Computed values

- regular As-As bond near the Al$_{2}$O$_{3}$/As-terminated In$_{0.5}$Ga$_{0.5}$As(001) interface, 1.2 Å into the In0.5Ga0.5As from interface 1, the upper As-terminated (001) face of In0.5Ga0.5As against Al2O3, at a site bonded to 1 As + 1 Ga + 1 In: DFT (r2SCAN) (remark: one site in one model; one charge is only metastable; the same calculation in HSE06 missed its lab check) transition level above valence band of In0.5Ga0.5As (+1/0) -0.34 eV